Simulation summary

Compound, Symmetry, System, Method, Remark, Change of the net moment by a vacancy [μB]
Sr2Ag6In, Cmcm, neutral vacancy on the Sr sublattice (V_Sr), r2SCAN meta-GGA, -, 0.00
LiAu3Ga, P21/m, neutral Ga vacancy, r2SCAN meta-GGA, -, 0.00
Bi2W2O9, Pbcn, neutral O vacancy, r2SCAN meta-GGA, -, 0.00
Cu2MgIn2S5, C222, neutral In vacancy, r2SCAN meta-GGA, -, 2.84
Sc2PtSi, Amm2, neutral vacancy on the Pt sublattice (V_Pt), r2SCAN meta-GGA, -, 0.00
ZnAl2SiN4, I-42m, neutral vacancy on the N sublattice (V_N), r2SCAN meta-GGA, -, 1
LiCuTe, P4/nmm, neutral vacancy on the Cu sublattice (V_Cu), r²SCAN+rVV10, -, 0.00
Tl4Nb4O13, Pmma, neutral vacancy on the O sublattice (V_O), r2SCAN meta-GGA, -, 0.00
tungsten hexaazide, P-3, neutral vacancy on the W sublattice (V_W), r²SCAN+rVV10, -, 0.00
CdZn4S5, R3m, neutral vacancy on the Zn sublattice (V_Zn), r2SCAN meta-GGA, -, 0.00
Mg2Cd3Se5, Cmc2_1, neutral vacancy on the Cd sublattice (V_Cd), r²SCAN+rVV10, -, 0.00
NaNb2O4, Pbcm, neutral O vacancy, r2SCAN meta-GGA, -, -4.45
Sr3LaCr2Mo2O12, Pm, neutral vacancy on the O sublattice (V_O), r2SCAN meta-GGA, -, 0.00
ErTi4N6, Cmcm, neutral vacancy on the N sublattice (V_N), r2SCAN meta-GGA, 4f moments left out, 0.00
calcium ferrite-type NaRh2O4, -, neutral vacancy on the O sublattice (V_O), r2SCAN meta-GGA, -, -0.67
MnNiAl2, P4/mmm, neutral vacancy on the Mn sublattice (V_Mn), r2SCAN meta-GGA, -, -2.7